Calculated properties

| Crystal | Space group | Theory | L* (CIELAB colour) | Colour parameter a* | CIELAB b* | C* value in CIELAB color space |
|---|---|---|---|---|---|---|
| Er3 Ga8 Ir3 | Immm | r²SCAN | 76 | -1 | 2 | 3 |